First-principles data

crystal, space group, system, theory, remark, result
YPt2Sn2, I4/mmm, -, WC, -, N(E) within ~0.2 eV of EF 0.514 states/eV per atom
Co2 In1 Ni2 U1, #44, -, HSE06, -, N(E) within ~0.2 eV of EF 0.402 states/eV per atom
Ta2NbB6, R-3m, -, r²SCAN, -, N(E) within ~0.2 eV of EF 0.317 states/eV per atom
NbAg3, P4/nmm, -, MS-B86bl, -, N(E) within ~0.2 eV of EF 0.497 states/eV per atom
La2Pd4Al3Si, P-4m2, -, r²SCAN, doubtful, N(E) within ~0.2 eV of EF 0.577 states/eV per atom
Lu2 O2 Sc1, #139, constrained to the Lu2BiO2 lattice, WC, -, N(E) within ~0.2 eV of EF 1.132 states/eV per atom
Mo3CAs, Cmcm, +1% biaxial strain in the (001) plane, LDA, -, N(E) within ~0.2 eV of EF 0.767 states/eV per atom
Fe1 Ge2 Lu1, #63, biaxially strained by -4.5% in the (001) plane, vdW-DF2, -, N(E) within ~0.2 eV of EF 0.828 states/eV per atom
Nb5 Ti2, #166, -, MS0, -, N(E) within ~0.2 eV of EF 1.662 states/eV per atom
Cu3SiTe4, I-42m, -, PBEsol+D3(BJ), -, N(E) within ~0.2 eV of EF 0.456 states/eV per atom
Fe6 N2 Si1, #162, pressurized to 15 GPa, r²SCAN, -, N(E) within ~0.2 eV of EF 0.661 states/eV per atom; spin polarization near the Fermi level -24.75 %; highest spin magnetic moment among all atomic sites 1.972 Bohr magnetons
CoCu2Al4, C2/m, +2% biaxial strain in the (001) plane, HISS, -, N(E) within ~0.2 eV of EF 0.284 states/eV per atom; E_strained − E_unstrained 3.505 meV/atom; average in-plane stress (tensile positive) 1.517 GPa
Ag2 Cd2 Ga1 In1, #6, biaxially strained by +2.4% in the (001) plane, r²SCAN, -, N(E) within ~0.2 eV of EF 0.318 states/eV per atom; E_strained − E_unstrained 5.865 meV/atom; average in-plane stress (tensile positive) 1.834 GPa
Cu8 W1, #139, constrained to the WIr8 lattice, vdW-DF-C09, -, N(E) within ~0.2 eV of EF 0.718 states/eV per atom
Ta7Mo, P4/mmm, -, r²SCAN, -, N(E) within ~0.2 eV of EF 1.178 states/eV per atom
WC-type MoP, -, [11-20]–[0001] shear strain: +2.4%, r²SCAN, -, N(E) within ~0.2 eV of EF 0.376 states/eV per atom; Fermi velocity averaged over the Fermi surface 6.343 10⁵ m/s; E_strained − E_unstrained 4.578 meV/atom; shear stress σs 4.221 GPa
Co3 Nb2 Pt1, #166, +1% uniaxial deformation along [1-100], PBEsol, -, N(E) within ~0.2 eV of EF 1.510 states/eV per atom; E_strained − E_unstrained 1.336 meV/atom; stress along the uniaxial loading direction (positive for tension) 3.228 GPa
Co3 Nb3 Pt2, #25, -, LDA, -, N(E) within ~0.2 eV of EF 1.091 states/eV per atom; spin polarization near the Fermi level -29.34 %; highest spin magnetic moment among all atomic sites 1.243 Bohr magnetons
Ti4CrCN4, I4mm, -, PBEsol, -, N(E) within ~0.2 eV of EF 0.356 states/eV per atom; spin polarization near the Fermi level -5.45 %; highest spin magnetic moment among all atomic sites 2.264 Bohr magnetons
Au1 Fe2 Zr3, #123, -, r²SCAN, -, N(E) within ~0.2 eV of EF 0.669 states/eV per atom
Y3Co2Zn, P4/mmm, -, GAM, -, N(E) within ~0.2 eV of EF 0.870 states/eV per atom; spin polarization near the Fermi level -15.86 %; highest spin magnetic moment among all atomic sites 1.185 Bohr magnetons
Au1 Fe1, #221, -, r²SCAN, not the ground state; doubtful, N(E) within ~0.2 eV of EF 0.821 states/eV per atom; Fermi velocity averaged over the Fermi surface 4.608 10⁵ m/s; spin polarization near the Fermi level -69.12 %; energy difference ΔE with respect to the P4/mmm phase 94.07 meV/atom
SnSiP2, I-42d, -, AM05, -, N(E) within ~0.2 eV of EF 0.143 states/eV per atom
hexagonal WC, -, "+3% [11-20] uniaxial strain, lateral dimensions fixed", LDA, -, N(E) within ~0.2 eV of EF 0.135 states/eV per atom